Simulation summary

When GaSbTeO6 (P312) is calculated with DFT-LDA (remark: doubtful: it relaxed to a cell whose proportions differ from the given one's by over 8%), the formation energy is -1.28 eV per atom.

When CdMgZnSSe2 (Cc) (-1.5% [010] uniaxial strain) is calculated with r2SCAN meta-GGA, the energy relative to the unstrained cell is 1.031 meV/atom and the uniaxial stress, positive in tension is -0.898 GPa.

We ran DFT (PBEsol) on CuNi3Al4 (Cmmm) and found that its phonon-limited resistivity at 300 K is 6.5 μΩ cm.

We ran HSE06 hybrid DFT on YScPd2 (Fm-3m) and found that its theoretical band gap is 0.00 eV.